Computed values

| Formula | Functional | Remark | log₁₀ of the rate coefficient in cm³ molecule⁻¹ s⁻¹ at 100 °C in the high-pressure limit | log₁₀ of the rate coefficient in cm³ molecule⁻¹ s⁻¹ at 200 °C in the high-pressure limit | log₁₀ of the rate coefficient in cm³ molecule⁻¹ s⁻¹ at 300 °C in the high-pressure limit | log₁₀ of the rate coefficient in cm³ molecule⁻¹ s⁻¹ at 400 °C in the high-pressure limit |
|---|---|---|---|---|---|---|
| the gas-phase protolysis SiH(N(CH3)2)3 + N2H4 → Si(N(CH3)2)3(NHNH2) + H2 | transition-state theory with Eckart tunneling on r2SCAN-D4//ωB97X-D3(BJ) | the same calculation in ωB97M-V missed its lab check on rates | -33.6 | -29.8 | -27.3 | -25.4 |